Simulation summary

formula, space group, case, expt., method, remark, result
Ga₂NAs, "P3m1, no. 156", "As-site P (site 1 of 2), 1 in 8", -, PW91, -, computed gap between the highest occupied and lowest unoccupied levels 0.000 eV
ordered Ge₀.₂₅Si₀.₇₅O₂, "P2/m, no. 10", "O-site N (site 4 of 4), 6.25% N", -, PBE+D2, -, net magnetic moment of the simulation cell (spin only) 1 μB; maximum atom-resolved spin moment 0.564 μB
Pb₃STe₂, "I4/mmm, no. 139", "(100) facet, 6.7 Å film", -, PBE, doubtful: it includes the strain energy of another functional's geometry, surface energy per unit area 0.3 J/m2
Mg₂LiNi₃In₂, "P4̄m2, no. 115", -, -, SevenNet-l3i5 (machine-learned potential), -, formation enthalpy -0.2 eV per atom
HfNbSnS₆, "P3m1, no. 156", "Hf-site Ta, 1 in 4", -, r2SCAN+D3(BJ), -, substitutional energy 2.1 eV
FePtPd₂Ni₄, "P4mm, no. 99", "Pt-site Ir, 1 in 4", -, r²SCAN, -, lattice parameter a 3.719 Å; c-axis lattice parameter 7.244 Å; average distance from the impurity site to the 12 nearest atoms 2.622 Å; volumetric strain based on volume per atom -0.157 %
InGa₂Al₃P₆, "Cm, no. 8", -, -, GFN1-xTB (tight binding), -, volume per atom 22 A^3/atom
Ta2O5, Pmmn, "(100) surface, 3.8 Å film", Ta2O5 (phase not stated): electron affinity 3.2 eV, HSE06@PBE, -, EA 3.1 eV
niobium(III) nitride, "I4₁md, no. 109", "(110) facet, 6.1 Å film", -, r²SCAN, -, average nearest-neighbor distance 2.129 Å; extent of the slab's atomic coordinates along the surface normal 4.997 Å; minimum nearest-neighbour distance 2.110 Å
MgCdZn₄O₆, "P3m1, no. 156", "neutral Zn vacancy (site 3 of 4), 36-atom cell", -, rVV10, "doubtful: the moment doesn't fit the electron count, so bands are partly filled on this k-mesh", net magnetic moment of the simulation cell (spin only) 1.789 μB; maximum atom-resolved spin moment 0.291 μB
Ca4HfZr3Te12, P-1, -, -, PBEsol, -, volume per atom 30 A^3/atom
lithium hexafluoroniobate, "R3̄, no. 148", "neutral Li vacancy, 32-atom cell, from the pure elements", -, SevenNet-l3i5 (machine-learned potential), doubtful, E_f 6.9 eV
ordered Ni₂Ge₀.₂₅Si₀.₇₅, "Pm, no. 6", -, -, PBEsol, -, DOS near EF (about ±0.4 eV) 0.429 states/eV per atom
HfNi₂Si₂, "I4/mmm, no. 139", "(100) facet, 5.6 Å film", -, PBE, -, average nearest-neighbor distance 2.347 Å; extent of the slab's atomic coordinates along the surface normal 4.193 Å; minimum nearest-neighbour distance 2.204 Å
tetragonal LiH₂N, -, -, "a = 5.016, c = 10.22 Å (tetragonal)", PBEsol, -, lattice parameter a 4.906 Å; c-axis lattice parameter 10.24 Å
ordered Ta₀.₅Nb₀.₅Te₄, "P422, no. 89", -, -, r²SCAN, -, volume per atom 30 A^3/atom
HfC, -, "(001) film, about 12 Å thick, with W for the outermost Hf", -, r²SCAN, -, work function 3.9 eV
LaSc7, P-6m2, -, -, PBEsol, -, DOS near EF (about ±0.4 eV) 1.648 states/eV per atom; G_VRH 27.62 GPa; Hill-averaged Young's modulus 70.00 GPa; highest Γ-point phonon frequency of the simulation cell 206.6 cm^-1; Poisson's ratio from the Hill-averaged bulk and shear moduli 0.267; polycrystalline longitudinal sound velocity 4.791 km/s
FeCoNi, "I4mm, no. 107", -, -, r²SCAN, -, DOS near EF (about ±0.4 eV) 0.764 states/eV per atom; near-EF spin polarization -66.44 %; maximum atom-resolved spin moment 2.874 μB
lithium bismuthate, "R3̄c, no. 167", "(112̄0) facet, 10.9 Å film", -, TPSS, doubtful: it includes the strain energy of another functional's geometry, surface energy per unit area 1.0 J/m2
zinc selenogallate, "I4̄, no. 82", "Zn-site Sb, under +3% of biaxial strain in the (001) plane, 1 in 5", -, LDA, "doubtful: the moment doesn't fit the electron count, so bands are partly filled on this k-mesh", net magnetic moment of the simulation cell (spin only) 0.750 μB; maximum atom-resolved spin moment 0.362 μB
NiCr₂Te₄, "C2/m, no. 12", -, -, r²SCAN, -, net magnetization 1.0 Bohr magnetons per atom
SbTe₂I, "Pmma, no. 51", "neutral I vacancy, 32-atom cell, from the pure elements", -, PET-OMat-S (machine-learned potential), -, E_f 1.1 eV
BaSr₃F₄Cl₄, "I4mm, no. 107", -, -, PBE, -, static εr 11
ordered GaTe₀.₇₅Se₀.₂₅, "P3m1, no. 156", "neutral interstitial Li atom, under +2.25% of biaxial strain in the (0001) plane, 32-atom cell, from the pure elements", -, PBE+D3(BJ), -, E_f -0.5 eV
NaCl-type lutetium monobismuthide, -, "(001) facet, 12.3 Å film", -, r²SCAN, doubtful: it includes the strain energy of another functional's geometry, surface energy per unit area 0.5 J/m2
TaNbCN, "P3m1, no. 156", "C-site S, 1 in 9", -, PBEsol, -, lattice parameter a 2.991 Å; c-axis lattice parameter 5.755 Å; average distance from the impurity site to the 6 nearest atoms 2.348 Å; volumetric strain based on volume per atom 1.929 %
Co₂NiSi₆, "Immm, no. 71", -, -, PBE, -, lattice parameter a 3.799 Å; unit cell dimension b 5.373 Å; c-axis lattice parameter 11.38 Å; ρ 4.932 g/cm^3; average nearest-neighbor distance 2.316 Å; minimum nearest-neighbour distance 2.310 Å
RbO₃Br, "R3m, no. 160", -, -, r2SCAN+D3(BJ)-ATM, -, volume per atom 18 A^3/atom
Hf₄CN₃, "Pm3̄m, no. 221", "neutral C vacancy, 32-atom cell, from the pure elements", -, r²SCAN, -, E_f 2.3 eV
HfSnO₄, "Cmmm, no. 65", "(100) facet, 13.4 Å film", -, LAK, doubtful: it includes the strain energy of another functional's geometry, surface energy per unit area 1.2 J/m2
ordered GaAs₀.₄Sb₀.₆, "Imm2, no. 44", "(100) facet, 8.4 Å film", -, HSEsol, -, computed energy band gap 1.3 eV